DFT results

Task: estimate the rev-vdW-DF2 result for an ordered monolayer of the phosphonic acid C6H7O3P (R-PO(OH)2 → RPO3H* + ½ H2, R = phenyl) on bare Au(111) (3.92 molecules per nm², 2 per cell) (remark: not checked against measurements; without the herringbone reconstruction).
Answer: monolayer formation energy per molecule from the uncoated substrate and the vapor (negative values favorable) -0.73 eV, grafting energy per unit area from the vapour onto the ungrafted surface (negative = favourable) -2.9 eV/nm² and work function Φ of the uncoated substrate 5.49 eV

Task: estimate the BEEF-vdW on rev-vdW-DF2 geometries result for an ordered monolayer of the alkyne C20H38 (Ge-H* + R-C≡CH → Ge-CH=CHR*, R = octadecyl) on Ge(100)-(2×1), with one H on each dimer atom (3.13 molecules per nm², 1 per cell) (remark: not checked against measurements).
Answer: monolayer formation energy per molecule from the uncoated substrate and the vapor (negative values favorable) -2.83 eV

Task: estimate the rev-vdW-DF2 result for an ordered monolayer of the alkyne C6H10 (R-C≡CH → RCC* + ½ H2, R = butyl) on clean Ru(0001) single-crystal surface (5.29 × 10¹⁴ molecules/cm², 1 per cell) (remark: not checked against measurements).
Answer: monolayer formation energy per molecule from the uncoated substrate and the vapor (negative values favorable) -2.73 eV, grafting energy per unit area from the vapour onto the ungrafted surface (negative = favourable) -14.4 eV/nm² and work function Φ of the uncoated substrate 5.33 eV

Q: What does BEEF-vdW on rev-vdW-DF2 geometries give for an ordered monolayer of the carboxylic acid C13H10O2 (R-COOH → RCOO* + ½ H2, R = biphenyl-4-yl) on pristine (100) face of TiN (3.74 × 10¹⁴ molecules/cm², 1 per cell) (remark: not checked against measurements)?
A: The monolayer formation energy per molecule from the uncoated substrate and the vapor (negative values favorable) is -2.62 eV and the work function Φ of the uncoated substrate is 3.15 eV.